According to r2SCAN-D4/SMD//B3LYP-D4, the aqueous oxidation of the Si-H bond of Si(OH)-H on an edge of a ten-atom cage cut from silicon and capped with H, as on a (100) face (a cluster model of silicon) by peracetic acid with HF (3 further explicit waters, etchant at 1 mol/L, its parts already together, multistep oxidation) (remark: this method missed its lab check) has a ΔG(separated reactants → reactant complex) at 25 °C of 14.8 kJ mol⁻¹, a G(TS1) − ΣG(isolated reactants) at 25 °C (Si–O bond formation and 2 H transfers) of 49.8 kJ mol⁻¹, a G(adduct intermediate) − G(separated reactants) at 25 °C of 38.4 kJ mol⁻¹, a Gibbs energy of the second transition state relative to the separated reactants, H–O forms, Si–H breaks, O–O breaks and 4 H transfers, 25 °C of 54.7 kJ mol⁻¹ and a free energy of the product complex with respect to the isolated reactants at 25 °C of -424.3 kJ mol⁻¹.
According to ωB97M-V/C-PCM//B3LYP-D4, aqueous-phase scission of the silicon–nitrogen bond in Si(CH3)(OH)2-NHSiH3 (a molecular model for SiCN) by the H2F3⁻ ion (associative pathway, 3 additional explicit waters, etchant concentration 1 mol/L) (remark: this method missed its lab check) has a ΔG(separated reactants → reactant complex) at 25 °C of 19.5 kJ mol⁻¹, a first transition-state free energy referenced to the reactants at infinite separation (silicon–fluorine bond formation, 25 °C) of 66.9 kJ mol⁻¹, a G(adduct intermediate) − G(separated reactants) at 25 °C of 9.8 kJ mol⁻¹ and a free energy of the product complex with respect to the isolated reactants at 25 °C of -23.4 kJ mol⁻¹.
At the ωB97M-V/C-PCM//B3LYP-D4 level, the aqueous cleavage of the Si-Si bond of SiH(OSiH3)2-SiH3 (a cluster model of silicon's native oxide) by HF with H3O⁺ (explicit solvation by 3 extra waters, 1 molar etchant in preassociated form, associative channel) (remark: this method missed its lab check) shows a ΔG(separated reactants → reactant complex) at 25 °C of 42.3 kJ mol⁻¹, a G(TS1) − ΣG(isolated reactants) at 25 °C (Si–F bond formation and 2 H transfers) of 77.1 kJ mol⁻¹, a G(adduct intermediate) − G(separated reactants) at 25 °C of 76.9 kJ mol⁻¹, a Gibbs energy ΔG of the second TS (silicon–silicon bond cleavage and hydrogen transfer) relative to the separate reactants at 25 °C of 146.0 kJ mol⁻¹ and a free energy of the product complex with respect to the isolated reactants at 25 °C of -108.8 kJ mol⁻¹.
According to DLPNO-CCSD(T)/CBS//B3LYP-D4 plus ωB97M-V/SMD solvation, the aqueous oxidation of the Si-H bond of SiH(SiH3)F-H (a cluster model of silicon) by H2O2 (3 further explicit waters, etchant at 1 mol/L, multistep oxidation) (remark: this method missed its lab check) has a ΔG(separated reactants → reactant complex) at 25 °C of 29.9 kJ mol⁻¹, a G(adduct intermediate) − G(separated reactants) at 25 °C of 59.8 kJ mol⁻¹, a Gibbs free energy change from the separate reactants to transition state 2 (O–H bond formation, Si–H and O–O bond rupture, H transfer) at 25 °C of 110.6 kJ mol⁻¹ and a free energy of the product complex with respect to the isolated reactants at 25 °C of -428.6 kJ mol⁻¹.
At the LC-ωPBE-D3(BJ)/SMD//B3LYP-D4 level, aqueous Zr–N bond cleavage by HF and H3O⁺ in the Zr(OH)3-NHZr(OH)3 cluster model of an oxidized zirconium nitride surface (3 additional explicit water molecules, 1 M preassociated etchant, incoming ligand binds to the metal first) (remark: this method missed its lab check; includes the metal's uptake of water; the metal may hold too few waters; forms with a further bridge, which can be much lower, were left out) shows a ΔG(separated reactants → reactant complex) at 25 °C of -203.8 kJ mol⁻¹, a G_rel of the second TS (Zr–N bond rupture with 2 H transfers, 25 °C, isolated reactants = 0) of -185.6 kJ mol⁻¹ and a free energy of the product complex with respect to the isolated reactants at 25 °C of -317.7 kJ mol⁻¹.
At the r2SCAN-D4/SMD//B3LYP-D4 level, the aqueous cleavage of the Si-N bond of Si(OH)3-NHSi(NH2)3 (a cluster model of silicon nitride) by OH⁻ (3 further explicit waters, etchant at 1 mol/L, associative path) (remark: this method missed its lab check) shows a ΔG(separated reactants → reactant complex) at 25 °C of -2.5 kJ mol⁻¹, a first transition-state free energy referenced to the reactants at infinite separation (silicon–oxygen bond formation, 25 °C) of 39.8 kJ mol⁻¹, a free energy of intermediate 1 (adduct) at 25 °C with respect to the separated reactants of 22.7 kJ mol⁻¹, a Gibbs energy ΔG of transition state 2 (transfer of hydrogen) relative to the infinitely separated reactants at 25 °C of 46.1 kJ mol⁻¹, a second-intermediate free energy referenced to the free reactants (adduct, 25 °C) of 29.1 kJ mol⁻¹ and a relative Gibbs energy of TS3 (Si-N scission and H transfer, 25 °C, separated reactants = 0) of 31.0 kJ mol⁻¹.
At the r2SCAN-D4/SMD//B3LYP-D4 level, HF2⁻ attack on the Si-Si bond of Si(NH2)3-SiH3 in water (cluster model of silicon-rich silicon nitride) (associative pathway, 3 additional explicit waters, etchant concentration 1 mol/L) (remark: this method missed its lab check) shows a ΔG(separated reactants → reactant complex) at 25 °C of 15.0 kJ mol⁻¹, a first transition-state free energy referenced to the reactants at infinite separation (silicon–fluorine bond formation, 25 °C) of 24.3 kJ mol⁻¹, a free energy of intermediate 1 (adduct) at 25 °C with respect to the separated reactants of -28.4 kJ mol⁻¹, a G(TS2) − ΣG(isolated reactants) for the Si–F bond-forming step at 25 °C of 35.9 kJ mol⁻¹, a second-intermediate free energy referenced to the free reactants (adduct, 25 °C) of -3.8 kJ mol⁻¹ and a Gibbs free energy of the Si–Si-cleavage TS3 relative to the free reactants at 25 °C of 25.6 kJ mol⁻¹.
At the r2SCAN-D4/SMD//B3LYP-D4 level, aqueous-phase scission of the silicon–germanium bond in Si(GeH3)(SiH3)(OH)-GeH3 (a molecular model for SiGe) by the OH⁻ ion (associative pathway, 3 additional explicit waters, etchant concentration 1 mol/L) (remark: this method missed its lab check) shows a ΔG(separated reactants → reactant complex) at 25 °C of -20.4 kJ mol⁻¹, a first transition-state free energy referenced to the reactants at infinite separation (silicon–oxygen bond formation, 25 °C) of 40.5 kJ mol⁻¹, a free energy of intermediate 1 (adduct) at 25 °C with respect to the separated reactants of 3.2 kJ mol⁻¹, a G(INT2) − G(separated reactants) at 25 °C (bond broken, new group on the center) of -17.3 kJ mol⁻¹, a TS3 free energy referenced to the free reactants (H transfer, 25 °C) of -14.6 kJ mol⁻¹ and a free energy of the product complex with respect to the isolated reactants at 25 °C of -78.7 kJ mol⁻¹.
According to LC-ωPBE-D3(BJ)/SMD//B3LYP-D4, the aqueous oxidation of the Si-H bond of SiH(NH2)2-H (a cluster model of hydrogen-rich nitride or polysilazane) by peracetic acid (with 3 extra water molecules treated explicitly, 1 mol L⁻¹ etchant, oxidation via a multistep mechanism) (remark: this method missed its lab check) has a ΔG(separated reactants → reactant complex) at 25 °C of 25.0 kJ mol⁻¹, a G(adduct intermediate) − G(separated reactants) at 25 °C of -23.0 kJ mol⁻¹, a relative free energy ΔG of transition state 2 (H–O formation with rupture of Si–H and O–O) at 25 °C with the separated reactants taken as zero of 52.8 kJ mol⁻¹ and a free energy of the product complex with respect to the isolated reactants at 25 °C of -512.4 kJ mol⁻¹.
According to r2SCAN-D4/SMD//B3LYP-D4, the cleavage of the Si–O bond in Si(OH)3-OH by aqueous H3PO4 (no further explicit waters, etchant at 1 mol/L, associative path) (remark: this method missed its lab check) has a ΔG(separated reactants → reactant complex) at 25 °C of 10.1 kJ mol⁻¹, a ΔG at 25 °C from the separated reactants to the first transition state (Si–O bond formation with hydrogen transfer) of 52.4 kJ mol⁻¹, a free energy of intermediate 1 (adduct) at 25 °C with respect to the separated reactants of 33.7 kJ mol⁻¹, a second-intermediate free energy referenced to the free reactants (adduct, 25 °C) of 31.4 kJ mol⁻¹, a ΔG of TS2 vs. separated reactants (Si–O cleavage, 25 °C) of 33.9 kJ mol⁻¹ and a free energy of the product complex with respect to the isolated reactants at 25 °C of -0.5 kJ mol⁻¹.
According to r2SCAN-D4/SMD//B3LYP-D4, the aqueous cleavage of the Si-N bond of Si(OH)3-N(CH3)SiH3 (a cluster model of SiCN) by water (helped by H3PO4) (3 further explicit waters, etchant at 1 mol/L, associative path) (remark: this method missed its lab check) has a ΔG(separated reactants → reactant complex) at 25 °C of 5.0 kJ mol⁻¹, a first transition-state free energy referenced to the reactants at infinite separation (silicon–oxygen bond formation, 25 °C) of 27.2 kJ mol⁻¹, a free energy of intermediate 1 (adduct) at 25 °C with respect to the separated reactants of 14.6 kJ mol⁻¹, a second-intermediate free energy referenced to the free reactants (adduct, 25 °C) of 16.6 kJ mol⁻¹ and a free energy of the product complex with respect to the isolated reactants at 25 °C of -59.5 kJ mol⁻¹.
At the r2SCAN-D4/SMD//B3LYP-D4 level, the aqueous cleavage of the Si-Si bond of SiH(OH)-SiH2 in the ring SiH(OH)(SiH2)5 (a cluster model of amorphous silicon) by F⁻ (associative pathway, 3 additional explicit waters, etchant concentration 1 mol/L) (remark: this method missed its lab check) shows a ΔG(separated reactants → reactant complex) at 25 °C of 10.9 kJ mol⁻¹, a first transition-state free energy referenced to the reactants at infinite separation (silicon–fluorine bond formation, 25 °C) of 38.5 kJ mol⁻¹, a free energy of intermediate 1 (adduct) at 25 °C with respect to the separated reactants of 34.5 kJ mol⁻¹, a G(INT2) − G(separated reactants) at 25 °C (bond broken, new group on the center) of 34.4 kJ mol⁻¹, a TS3 free energy referenced to the free reactants (H transfer, 25 °C) of 29.6 kJ mol⁻¹ and a free energy of the product complex with respect to the isolated reactants at 25 °C of -52.7 kJ mol⁻¹.
According to PBE0-D3(BJ)/SMD//B3LYP-D4, Si-Si bond breaking in Si(OH)-Si by OH⁻/N(CH3)4⁺ in water, corner site, ten-atom Si cage with H termination, (111)-face cluster model (3 additional explicit water molecules, 1 M preassociated etchant, direct pathway without adduct formation) (remark: this method missed its lab check) has a ΔG(separated reactants → reactant complex) at 25 °C of -27.2 kJ mol⁻¹, a first-step activation free energy measured from the separated reactants (Si–O formation with Si–Si scission and H transfer, 25 °C) of 45.1 kJ mol⁻¹, a Gibbs free energy of the intermediate (bond cleaved, new group on the central atom) relative to the separated reactants at 25 °C of 4.6 kJ mol⁻¹, a Gibbs energy ΔG of transition state 2 (transfer of hydrogen) relative to the infinitely separated reactants at 25 °C of 14.7 kJ mol⁻¹ and a free energy of the product complex with respect to the isolated reactants at 25 °C of -68.2 kJ mol⁻¹.
At the r2SCAN-D4/SMD//B3LYP-D4 level, Ti–N bond scission by H3PO4(aq) in the Ti(OH)3-NH2 cluster model of an oxidized Ti nitride surface (plus 3 explicit H2O, etchant conc. 1 M, route beginning with attachment of the incoming group to the metal) (remark: this method missed its lab check; includes the metal's uptake of water; the metal may hold too few waters) shows a ΔG(separated reactants → reactant complex) at 25 °C of -37.5 kJ mol⁻¹, a free energy at 25 °C of the intermediate with the bond unbroken and a new non-aqua ligand on the metal centre, relative to the isolated reactants of -68.2 kJ mol⁻¹, a ΔG(TS2, Ti–N cleavage + H transfer) vs. separated reactants at 25 °C of -22.3 kJ mol⁻¹ and a free energy of the product complex with respect to the isolated reactants at 25 °C of -80.2 kJ mol⁻¹.
At the LC-ωPBE-D3(BJ)/SMD//B3LYP-D4 level, the breaking of the Si-N bond by H2F3⁻(aq) in SiN_x modeled as the cluster Si(OH)2F-NHSiH3 (associative pathway, 3 additional explicit waters, etchant concentration 1 mol/L) (remark: this method missed its lab check) shows a ΔG(separated reactants → reactant complex) at 25 °C of 6.2 kJ mol⁻¹, a ΔG at 25 °C from the separated reactants to the first transition state (Si–F bond formation with hydrogen transfer) of 51.7 kJ mol⁻¹, a G(adduct intermediate) − G(separated reactants) at 25 °C of -8.9 kJ mol⁻¹, a ΔG of TS2 vs. separated reactants (Si–N cleavage, 25 °C) of 3.3 kJ mol⁻¹ and a free energy of the product complex with respect to the isolated reactants at 25 °C of -36.7 kJ mol⁻¹.
At the r2SCAN-D4/SMD//B3LYP-D4 level, the aqueous cleavage of the Si-C bond of SiF3-C≡CH (a cluster model of a low-k film, as made or after a plasma) by acid hydrolysis with H3O⁺ (associative pathway, 3 additional explicit waters, etchant concentration 1 mol/L) (remark: this method missed its lab check; probably too high, as the hydronium must stay beside the bond) shows a ΔG(separated reactants → reactant complex) at 25 °C of 32.4 kJ mol⁻¹, a G(TS1) − ΣG(isolated reactants) at 25 °C (Si–O bond formation and 2 H transfers) of 78.9 kJ mol⁻¹, a G(adduct intermediate) − G(separated reactants) at 25 °C of 47.1 kJ mol⁻¹, a G(TS2) − ΣG(isolated reactants) for Si–C bond breaking with H transfer at 25 °C of 104.6 kJ mol⁻¹ and a free energy of the product complex with respect to the isolated reactants at 25 °C of -26.8 kJ mol⁻¹.